{"formula": "amorphous Ga-Zn oxide (Ga:Zn = 1:5)", "case": "O atom (bonded to 1 Ga and 2 Zn; 1.89 Å from the defect) at interstitial H (charge +1; as a hydroxyl; nearest metals Zn at 2.4 Å, Zn at 2.6 Å, Zn at 3.1 Å, Ga at 3.1 Å and Zn at 3.1 Å)", "xc": "DFT (r2SCAN)", "remark": "such values missed their lab check; a learned potential made the glass", "C_Q (e²qQ/h) of ¹⁷O [MHz]": 3.26, "electric field gradient asymmetry parameter": 0.32}
{"formula": "monoclinic hafnium oxide", "case": "lanthanum–copper defect pair (La_Hf–Cu_i), charge -2, atom: Hf with 7 O at 2.12 to 2.29 Å and 1 Cu at 2.58 Å, 2.6 Å from the defect", "xc": "DFT (r2SCAN)", "ground-state partial charge on hafnium from Bader analysis [e]": 2.48, "change in Hf Bader charge relative to the perfect crystal [e]": -0.18}
{"formula": "amorphous Ga-Zn oxide (Ga:Zn = 1:1)", "case": "Ga atom (bonded to 4 O; 3.51 Å from the defect) at interstitial H (charge -1; as H on metal; nearest metals Zn at 1.6 Å, Zn at 1.8 Å, Ga at 3.1 Å, Ga at 3.1 Å and Zn at 3.3 Å)", "xc": "DFT (r2SCAN)", "remark": "such values missed their lab check; a learned potential made the glass; usually not the lowest form at this charge", "⁷¹Ga C_Q [MHz]": -17.4, "electric field gradient asymmetry parameter": 0.57}
{"formula": "a-GeSe", "case": "reaction Ge-Se + HF → Ge-F + H-Se of one molecule with one Ge-Se bond, a 2.4 Å bond chosen as representative, in a 96° Ge–Se–Ge bridge, with 2 Se and 2 Ge on the attacked Ge and 2 Ge on the leaving Se", "xc": "rev-vdW-DF2 on r2SCAN+rVV10 geometries", "remark": "the same calculation in r2SCAN+rVV10 missed its lab check on reaction energies; a learned potential made the glass; the attacked bond doesn't fully break", "net reaction energy E_rxn (reference: molecule in vacuum and empty glass matrix, negative values favorable) [eV]": 0.53}
{"formula": "surface formed when 1.6 F atoms per nm² are added to clean Ge(100) with p(2×2) dimer buckling", "case": "recoil ejection of F from the surface, 1.28 nm² slab at 0 K, outermost F launched along the outward normal, 1 bond to substrate Ge", "xc": "PBEsol on r2SCAN geometries", "remark": "the same calculation in r2SCAN missed its lab check on differences between elements' cohesive energies", "energy to remove a neutral F atom to infinity without relaxation [eV]": 5.16}
{"formula": "bare rutile TiO2(110)", "case": "recoil ejection of O from the surface, kick along the outward normal to the O atom, which has 2 O-Ti bonds to the surface and is outermost, 1.15 nm² cell at 0 K, one trajectory after a recoil of 8.89 eV", "xc": "r2SCAN molecular dynamics", "kinetic energy of O along the surface normal at t = 5.4 fs [eV]": 6.92, "kinetic energy of O along the surface normal at t = 12.06 fs [eV]": 3.75, "kinetic energy of O along the surface normal at t = 21.29 fs [eV]": 1.99, "kinetic energy of O along the surface normal at t = 31.62 fs [eV]": 1.12, "kinetic energy of O along the surface normal at t = 48.28 fs [eV]": 0.61}
{"formula": "β-Si3N4(0001) with 6.0 NH2 and 6.0 NH per nm²", "case": "reaction N-H* + LaCp3 → N-La(C5H5)2* + CpH (first ligand exchange), 1.50 nm² cell", "xc": "RPBE//r2SCAN+rVV10", "remark": "r2SCAN+rVV10 missed its lab check on barriers", "Ea (from the adsorbed state) [eV]": 1.89, "ΔETS (vs. separated reactants) [eV]": 2.40, "reverse energy barrier from the product state before desorption [eV]": 0.40, "overall kinetic barrier (largest E_later − E_earlier over all pairs of states, counting desorption) [eV]": 2.40}
{"formula": "F⁻ attack on a SiF3-NHSi(CH3)3 cluster representing SiCN with Si–N bond rupture in aqueous medium", "case": "microsolvated by 3 extra waters, 1 mol/L etchant, associative route", "xc": "r2SCAN-D4/SMD//B3LYP-D4", "remark": "this method missed its lab check", "ΔG of the reactant complex vs. separated reactants (25 °C) [kJ/mol]": 21.4, "G_rel of the 1st TS (forming Si–F bond, 25 °C, zero at separated reactants) [kJ/mol]": 21.8, "Gibbs free energy at 25 °C of adduct intermediate Int1 referenced to the infinitely separated reactants [kJ/mol]": -18.0, "ΔG of TS2 vs. separated reactants (Si–O formation, 25 °C) [kJ/mol]": 19.4, "ΔG(separated reactants → adduct Int2) at 25 °C [kJ/mol]": 16.7, "free energy at 25 °C of the third activated complex (2 hydrogen transfers) with the separated reactants taken as zero [kJ/mol]": 15.3}